[LAK on r²SCAN geometries] Ga-Zn-O in the amorphous phase (Ga:Zn at. ratio 2:1), O atom (bonded to 3 Ga; 2.94 Å from the defect) at interstitial H (charge -1; as a hydroxyl; nearest metals Ga at 2.4 Å, Ga at 2.6 Å, Ga at 2.9 Å, Zn at 3.0 Å and Ga at 3.1 Å) (remark: such values missed their lab check; a learned potential made the glass; metals trap two of the electrons): nuclear quadrupole coupling constant C_Q of ¹⁷O = 5.38 MHz
[r²SCAN+rVV10] SnS-structured monolayer SiS, single-domain polarization reversal in a frozen cell, reaction coordinate s = path length in all-atom coordinates (remark: not checked against measurements): polar shift of the metal sublattice along the armchair (AC) direction at s = 0.29 Å = 0.73 Å, polar shift of the metal sublattice along the armchair (AC) direction at s = 0.59 Å = 0.58 Å, polar shift of the metal sublattice along the armchair (AC) direction at s = 0.96 Å = 0.34 Å, polar shift of the metal sublattice along the armchair (AC) direction at s = 1.65 Å = 0.01 Å, polar shift of the metal sublattice along the armchair (AC) direction at s = 2.25 Å = 0.00 Å
[DD-PBE0 on HSE06 geometries] 4H-SiC [P63mc], interstitial Si, 4H polytype, charge +1, spin 1/2, about C1 symmetry, nucleus: Si with 4 C at 1.82 to 2.03 Å and 1 Si at 2.35 Å, 3.43 Å from the atom with the most spin (remark: this charge is never the stable one; probably depends on the cell's size; sensitive to the k-mesh; rough, as it's sensitive to the k-mesh; the isotropic part lacks core polarization): isotropic hyperfine constant a(²⁹Si) = -37.8 MHz, ²⁹Si anisotropic hyperfine parameter b (with A∥ = a + 2b) = -5.72 MHz
[r²SCAN+rVV10] bare anatase TiO2(101), C atom (bonded to 3 H and N; one of 4 alike) of intact adsorbed SiMe2(NMe2)2, coverage 0.86 per nm²: distance from C to its nearest bonded H neighbour = 1.08 Å, longest C–H bond length = 1.10 Å, d(C–N) = 1.49 Å, z coordinate relative to the highest non-hydrogen atom of the slab without adsorbate = 1.9 Å
[r²SCAN ΔSCF on r²SCAN+rVV10 geometries] hydroxylated monoclinic ZrO₂(001) surface (7.5 bridging OH/nm²), surface Zr atom (bonded to 6 O, and to N of the adsorbate; 1.0 Å below the adsorbate-free surface's top heavy atom) beside the adsorbed product of the step O-H* + Ta(NtBu)(NEt2)3 → O-Ta(NtBu)(NEt2)2* + HNEt2, coverage = 0.93/nm2 (remark: its lab check passed, but had no case like this; the product may have lower forms; less sure for a transition metal in a compound): Zr 3d5/2 chemical shift referenced to the substrate's own Zr 3d5/2 line = -0.14 eV, ΔBE_initial(Zr 3d5/2) vs. substrate peak = -0.10 eV, final-state component of the Zr 3d5/2 CLS (referenced to the substrate line) = -0.04 eV
[HSE06] alpha-quartz GeO2 [P3121], Hf on Ge's site next to P on Ge's site, charge 0, spin 1/2, about C1 symmetry, nucleus: Hf with 5 O at 1.92 to 2.23 Å, part of the defect, 4.63 Å from the atom with the most spin (remark: this charge is never the stable one; the isotropic part lacks core polarization): smallest-magnitude principal value of the ¹⁷⁷Hf hyperfine tensor = 6.03 MHz, hafnium-177 hyperfine interaction tensor eigenvalue with the middle absolute value = 6.24 MHz, largest-magnitude principal value of the ¹⁷⁷Hf hyperfine tensor = 7.94 MHz
[RPBE on r²SCAN geometries] Mo3Si [Pm-3n], Ru on Mo's site, rich limits set by the pure elements or spontaneous vacancies, ignoring other compounds (remark: not checked against measurements): Ru impurity formation energy in the Mo-rich limit, referenced to bulk Ru = 0.50 eV, Ru impurity formation energy in the Si-rich limit, referenced to bulk Ru = 0.09 eV
[LAK on r²SCAN geometries] amorphous 1:3:6 indium-gallium-zinc oxide, Zn atom (bonded to 4 O; to 5 O without the defect; 3.28 Å from the defect) at interstitial H (charge -1; as H on metal; nearest metals Zn at 1.6 Å, Zn at 1.7 Å, Zn at 2.8 Å, Zn at 2.8 Å and Ga at 2.9 Å) (remark: such values missed their lab check; a learned potential made the glass; usually not the lowest form at this charge; includes a lasting rearrangement of the glass): ⁶⁷Zn quadrupole coupling C_Q (eQV_zz/h) = -20.6 MHz